Computed values

Task: estimate the DFT-r2SCAN result for the (21-30) Mn12Sm2P7 surface (P-6, no. 174) (outermost layer Mn, subsurface SmP).
Answer: work function Φ 3.5 eV